First-principles data

r²SCAN gives BaGaRh2 (space group R-3m, #166) a mean Bader charge (Ba) of 1.25 e, a mean Bader charge (Rh) of -0.71 e and a mean Bader charge (Ga) of 0.17 e.